Computed values

With r2SCAN+rVV10 shifted to the HSE06 gap, we obtain for C5H5ClN2 in #14 a b-axis refractive index at 589 nm of 1.67, a RI at 589 nm (4° from the c axis) of 1.91 and a refractive index at 589 nm nearly parallel to a* of 2.00.

Calculations on Cs3TlFe2Cl8 in C2 with r2SCAN+U+rVV10 shifted to the HSE06 gap yield a refractive index for 589 nm light polarised at an angle of 5° to the a-axis of 1.75, a b-axis refractive index at 589 nm of 1.76 and a refractive index n for 589 nm light polarised almost normal to the a–b plane of 1.77.

With r2SCAN+rVV10 shifted to the HSE06 gap, we obtain for C20H18FeO in P21 a RI at 589 nm (11° from the c axis) of 1.71, a b-axis refractive index at 589 nm of 1.83 and a refractive index for 589 nm light polarised at an angle of 21° to the a-axis of 1.90.

With r2SCAN+rVV10 shifted to the HSE06 gap, we obtain for Br8Cd2RbSc in #12 a b-axis refractive index at 589 nm of 1.91, a refractive index at 589 nm nearly parallel to a* of 1.92 and a RI at 589 nm (5° from the c axis) of 1.96.